With ωB97M-V/SMD//B3LYP-D4, we obtain for aqueous Sn(OH)3-OZn(OH)(H2O)2 (before any attack on the bond shown by the dash) a Wiberg bond index of the Sn–O bond to the leaving group of 0.90, a central Sn atomic charge (IAO) of 1.97 e, an IAO-derived partial atomic charge on the O being displaced of -1.22 e, an ε_HOMO of -10.259 eV and a lowest unoccupied molecular orbital (LUMO) energy (state may be diffuse) of -0.176 eV.
Calculations on the transition state in the aqueous cleavage of the Sn-O bond of Sn(OH)3-OSn(OH)3 (a cluster model of SnO2) by water (no further explicit waters, etchant at 1 mol/L, hydrolysis; at this point: Sn-O breaks) with ωB97M-V/SMD//B3LYP-D4 yield a Wiberg bond index of the Sn–O bond to the leaving group of 0.06, a central Sn atomic charge (IAO) of 2.01 e and an IAO-derived partial atomic charge on the O being displaced of -0.89 e.
With ωB97M-V/SMD//B3LYP-D4, we obtain for the second transition state in the aqueous cleavage of the Sn-O bond of Sn(OH)3-OZn(OH)(H2O)2 (a cluster model of an oxide of In, Ga, Zn or Sn, such as IGZO or ITO) by HF (3 further explicit waters, etchant at 1 mol/L, a path on which the metal first binds the new group; at this point: 2 H transfers) a Wiberg bond index of the Sn–O bond to the leaving group of 0.27, a central Sn atomic charge (IAO) of 1.97 e and an IAO-derived partial atomic charge on the O being displaced of -0.85 e.
With ωB97M-V/SMD//B3LYP-D4, we obtain for the second transition state in the aqueous cleavage of the Sn-O bond of Sn(OH)3-OGa(OH)2(H2O) (a cluster model of an oxide of In, Ga, Zn or Sn, such as IGZO or ITO) by oxalic acid (3 further explicit waters, etchant at 1 mol/L, a path on which the metal first binds the new group; at this point: Sn-O forms) a Wiberg bond index of the Sn–O bond to the leaving group of 0.46, a central Sn atomic charge (IAO) of 2.00 e, an IAO-derived partial atomic charge on the O being displaced of -0.84 e and a Sn-O WBO (bond being formed) of 0.04.